Calculated properties

SnGe9Si2 (No. 156) / r2SCAN meta-GGA (remark: without LO-TO splitting) / highest zone-center phonon frequency: 387 cm⁻¹
PdAuSn (I4mm) / HSE06 hybrid DFT (remark: without LO-TO splitting) / highest zone-center phonon frequency: 147 cm⁻¹
HfCo2Si2 (No. 139), +2% biaxial strain in the (110) plane, other dimensions held / HSE06 hybrid DFT (remark: without LO-TO splitting) / highest zone-center phonon frequency: 489 cm⁻¹
linzhiite (iron disilicide), +2% uniaxial strain along [001] / DFT (PBEsol) (remark: without LO-TO splitting) / highest zone-center phonon frequency: 518 cm⁻¹
NaYRuH6 (F-43m), -2.4% biaxial strain in the (111) plane, other dimensions held / DFT (PBEsol) (remark: without LO-TO splitting) / highest zone-center phonon frequency: 1864 cm⁻¹
MoTiV2S8 (No. 25) / r2SCAN+D3(BJ) (remark: without LO-TO splitting) / highest zone-center phonon frequency: 433 cm⁻¹
Nb2SrBaO6 (No. 225), at 7.5 GPa / DFT (PBEsol) (remark: without LO-TO splitting) / highest zone-center phonon frequency: 792 cm⁻¹
BaBi2Al2O7 (R32) / AM05 (remark: without LO-TO splitting) / highest zone-center phonon frequency: 917 cm⁻¹
Al2VHf (No. 123) / HSE06 hybrid DFT (remark: without LO-TO splitting) / highest zone-center phonon frequency: 331 cm⁻¹
ZnGaIrCa (No. 160) / PET-OMAD-S (machine-learned potential) (remark: without LO-TO splitting) / highest zone-center phonon frequency: 232 cm⁻¹
Al2In3P4Sb (No. 44), on the lattice of In3Al2As4Sb / DFT (PBEsol) (remark: without LO-TO splitting) / highest zone-center phonon frequency: 369 cm⁻¹
HfSn2SiO6 (No. 146), -2% biaxial strain in the (0001) plane / r2SCAN+rVV10 (remark: without LO-TO splitting) / highest zone-center phonon frequency: 740 cm⁻¹
InB3N2As2 (No. 156) / HSE06 hybrid DFT (remark: without LO-TO splitting) / highest zone-center phonon frequency: 980 cm⁻¹
MoWTi2S2Se6 (No. 25), -2% biaxial strain in the (010) plane / rVV10 (remark: without LO-TO splitting) / highest zone-center phonon frequency: 368 cm⁻¹
Ag4SSe (P4mm) / DFT (PBEsol) (remark: without LO-TO splitting) / highest zone-center phonon frequency: 283 cm⁻¹
InZnCu (No. 216), on the lattice of PtZnIn / HSE06 hybrid DFT (remark: without LO-TO splitting) / highest zone-center phonon frequency: 149 cm⁻¹
CaSbO2Cl (No. 11), +2% biaxial strain in the (001) plane, other dimensions held / r2SCAN meta-GGA (remark: without LO-TO splitting) / highest zone-center phonon frequency: 644 cm⁻¹
Bi2Ca3Ba3SbH3 (No. 155), at 4 GPa / HSE03 (remark: without LO-TO splitting) / highest zone-center phonon frequency: 1001 cm⁻¹
SnHgCuAgTe4 (No. 82), at 6 GPa / DFT (PBEsol) (remark: without LO-TO splitting) / highest zone-center phonon frequency: 220 cm⁻¹
Pt3Nb2 (No. 71) / HSE06 hybrid DFT (remark: without LO-TO splitting) / highest zone-center phonon frequency: 224 cm⁻¹
BaLaZn2Si2 (P-3m1), +1% biaxial strain in the (0001) plane / r2SCAN meta-GGA (remark: without LO-TO splitting) / highest zone-center phonon frequency: 287 cm⁻¹
InAl5As4P2 (P3m1) / r2SCAN meta-GGA (remark: without LO-TO splitting) / highest zone-center phonon frequency: 451 cm⁻¹
MoW2NbB4 (No. 38) / DFT (PBEsol) (remark: without LO-TO splitting) / highest zone-center phonon frequency: 710 cm⁻¹
Au8WNb (No. 65) / r2SCAN meta-GGA (remark: without LO-TO splitting) / highest zone-center phonon frequency: 210 cm⁻¹